DFT results

## amorphous phase of InGaZnO<sub>4</sub> (3 K/ps quench), O atom (bonded to 2 In, 1 Ga and 1 Zn; 2.70 Å from the defect) at an O vacancy with one H 2.4 Å away (charge -1; as H on metal; the missing O was bonded to 2 Ga and 1 Zn; the metals nearest to the vacant site are Zn at 1.4 Å, Ga at 1.4 Å, Ga at 2.0 Å, Zn at 3.4 Å and Zn at 3.7 Å)
LAK on r2SCAN geometries results
remark: such values missed their lab check; a learned potential made the glass; it may ionize in a larger cell; metals trap two of the electrons, and in HSE06 such forms are almost never as stable as charge +1
¹⁷O quadrupole coupling C_Q (eQV_zz/h): 2.39 MHz

## amorphous mixed oxide of indium, gallium and zinc in the atomic proportions 5:1:3, O atom (bonded to 2 In, 1 Ga and 1 Zn; 2.59 Å from the defect) at an O vacancy holding two H (charge 0; as two H on metals; the missing O was bonded to 2 In, 1 Ga and 1 Zn; nearest metals Zn at 2.1 Å, Ga at 2.1 Å, In at 2.2 Å, In at 2.3 Å and In at 3.4 Å)
HSE06 on r2SCAN geometries results
remark: such values missed their lab check; a learned potential made the glass
¹⁷O quadrupole coupling C_Q (eQV_zz/h): 2.50 MHz

## amorphous Ga-Zn oxide (Ga:Zn = 5:1), O atom (bonded to 2 Ga and 1 Zn; 3.49 Å from the defect) at interstitial H (charge -1; as a hydroxyl; nearest metals Ga at 2.3 Å, Ga at 2.6 Å, Ga at 2.7 Å, Zn at 3.0 Å and Ga at 3.2 Å)
HSE06 on r2SCAN geometries results
remark: such values missed their lab check; a learned potential made the glass; metals trap two of the electrons; includes a lasting rearrangement of the glass
¹⁷O quadrupole coupling C_Q (eQV_zz/h): 4.86 MHz

## amorphous In-Ga-Zn oxide (In:Ga:Zn = 1:1:2), O atom (bonded to 2 In, 1 Ga and 1 Zn; to 1 In, 1 Ga and 1 Zn without the defect; 3.80 Å from the defect) at interstitial H (charge -1; as a hydroxyl; nearest metals Zn at 2.4 Å, In at 2.6 Å, In at 2.7 Å, Ga at 2.9 Å and Zn at 2.9 Å)
HSE06 on r2SCAN geometries results
remark: such values missed their lab check; a learned potential made the glass; it may ionize in a larger cell; metals trap two of the electrons, and in HSE06 such forms are almost never as stable as charge +1; includes a lasting rearrangement of the glass
¹⁷O quadrupole coupling C_Q (eQV_zz/h): 3.07 MHz

## amorphous mixed oxide of indium, gallium and zinc in the atomic proportions 3:2:1, O atom (of a hydroxyl; neighbours Ga at 2.02 Å (which has 5 O), In at 2.17 Å (6 O), In at 2.21 Å (6 O); H at 0.994 Å; 0.99 Å from the defect) at interstitial H (charge +1; as a hydroxyl; nearest metals Ga at 2.4 Å, Ga at 2.6 Å, Ga at 2.6 Å, In at 2.6 Å and In at 2.9 Å)
LAK on r2SCAN geometries results
remark: such values missed their lab check; a learned potential made the glass
¹⁷O quadrupole coupling C_Q (eQV_zz/h): -4.88 MHz
quadrupole asymmetry parameter η: 0.53

## non-crystalline Ga-Zn oxide of metal composition Ga:Zn = 2:1, O atom (bonded to 2 Ga at 1.79 Å), defect-free, melt-quenched sample 4
r2SCAN with semicore states results
remark: such values missed their lab check; a learned potential made the glass; the sign means little, as η is near 1
¹⁷O quadrupole coupling C_Q (eQV_zz/h): 4.94 MHz

## amorphous In-Zn oxide (In:Zn = 5:1), O atom (bonded to 3 In at 2.06 to 2.20 Å), defect-free, quenched sample 3
r2SCAN with semicore states results
remark: such values missed their lab check; a learned potential made the glass
¹⁷O quadrupole coupling C_Q (eQV_zz/h): 3.95 MHz

## non-crystalline Ga-Zn oxide of metal composition Ga:Zn = 1:5, O atom (bonded to 1 Ga and 3 Zn; 3.90 Å from the defect) at interstitial H (charge -1; as a hydroxyl; nearest metals Zn at 2.5 Å, Zn at 2.5 Å, Zn at 2.6 Å, Zn at 2.6 Å and Zn at 2.9 Å)
r²SCAN results
remark: such values missed their lab check; a learned potential made the glass; it may ionize in a larger cell; metals trap two of the electrons, and in HSE06 such forms are almost never as stable as charge +1; includes a lasting rearrangement of the glass
¹⁷O quadrupole coupling C_Q (eQV_zz/h): -2.70 MHz
quadrupole asymmetry parameter η: 0.79

## non-crystalline In-Zn oxide of metal composition In:Zn = 1:5, O atom (bonded to 2 In and 2 Zn; 3.92 Å from the defect) at interstitial H (charge +1; as a hydroxyl; nearest metals Zn at 2.3 Å, Zn at 2.4 Å, In at 2.5 Å, In at 2.7 Å and Zn at 2.9 Å)
r²SCAN results
remark: such values missed their lab check; a learned potential made the glass
¹⁷O quadrupole coupling C_Q (eQV_zz/h): -1.76 MHz
quadrupole asymmetry parameter η: 0.69

## amorphous mixed oxide of indium, gallium and zinc in the atomic proportions 1:2:1, O atom (bonded to 2 In and 1 Zn at 1.91 to 2.07 Å), defect-free, melt-quenched sample 6
LAK on r2SCAN geometries results
remark: such values missed their lab check; a learned potential made the glass
¹⁷O quadrupole coupling C_Q (eQV_zz/h): 3.68 MHz

## amorphous In-Ga-Zn oxide (In:Ga:Zn = 1:3:6), O atom (bonded to 4 Zn; 3.35 Å from the defect) at interstitial H (charge +1; as a hydroxyl; nearest metals Ga at 2.4 Å, Ga at 2.5 Å, Zn at 2.6 Å, Zn at 2.7 Å and Ga at 2.9 Å)
r²SCAN results
remark: such values missed their lab check; a learned potential made the glass
¹⁷O quadrupole coupling C_Q (eQV_zz/h): 1.62 MHz
quadrupole asymmetry parameter η: 0.89

## non-crystalline In-Zn oxide of metal composition In:Zn = 2:1, O atom (bonded to 1 In and 2 Zn at 1.91 to 2.08 Å), defect-free, melt-quenched sample 8
LAK on r2SCAN geometries results
remark: such values missed their lab check; a learned potential made the glass
¹⁷O quadrupole coupling C_Q (eQV_zz/h): 4.91 MHz

## non-crystalline In-Ga oxide of metal composition In:Ga = 1:2, O atom (neighbours Ga at 1.78 Å (which has 4 O), In at 2.14 Å (4 O), In at 2.16 Å (6 O); 2.72 Å from the defect) at an O vacancy holding one H (charge -1; as H on metal; the missing O was bonded to 3 Ga; nearest metals Ga at 1.6 Å, In at 2.2 Å, Ga at 2.3 Å, Ga at 2.9 Å and Ga at 3.4 Å)
r²SCAN results
remark: such values missed their lab check; a learned potential made the glass; metals trap two of the electrons, and in HSE06 such forms are almost never as stable as charge +1
¹⁷O quadrupole coupling C_Q (eQV_zz/h): 4.31 MHz
quadrupole asymmetry parameter η: 0.83

## In<sub>2</sub>O<sub>3</sub> in the amorphous state, O atom (bonded to 4 In; 2.87 Å from the defect) at interstitial H (charge -1; as H on metal; nearest metals In at 2.1 Å, In at 2.2 Å, In at 2.4 Å, In at 2.5 Å and In at 3.2 Å)
r²SCAN results
remark: such values missed their lab check; a learned potential made the glass; usually not the lowest form at this charge; includes a lasting rearrangement of the glass
¹⁷O quadrupole coupling C_Q (eQV_zz/h): -3.11 MHz
quadrupole asymmetry parameter η: 0.66

## amorphous mixed oxide of indium, gallium and zinc in the atomic proportions 2:1:2, O atom (bonded to 2 In and 1 Ga; to 3 In and 1 Ga without the defect; 2.69 Å from the defect) at an O vacancy holding one H (charge -1; as H on metal; the missing O was bonded to 2 In and 1 Ga; nearest metals Ga at 1.6 Å, In at 1.6 Å, In at 2.8 Å, Ga at 3.2 Å and Zn at 3.5 Å)
LAK on r2SCAN geometries results
remark: such values missed their lab check; a learned potential made the glass; it may ionize in a larger cell; metals trap two of the electrons, and in HSE06 such forms are almost never as stable as charge +1
¹⁷O quadrupole coupling C_Q (eQV_zz/h): 3.80 MHz

## amorphous mixed oxide of indium, gallium and zinc in the atomic proportions 1:3:2, O atom (bonded to 2 Ga and 1 Zn; 2.62 Å from the defect) at an O vacancy with one H 3.9 Å away (charge -1; as H on metal; the missing O was bonded to 2 Ga and 1 Zn; the metals nearest to the vacant site are Zn at 1.2 Å, Ga at 1.8 Å, Ga at 2.2 Å, Zn at 3.1 Å and Zn at 3.6 Å)
r²SCAN results
remark: such values missed their lab check; a learned potential made the glass; metals trap two of the electrons, and in HSE06 such forms are almost never as stable as charge +1; includes a lasting rearrangement of the glass
¹⁷O quadrupole coupling C_Q (eQV_zz/h): 3.14 MHz
quadrupole asymmetry parameter η: 0.23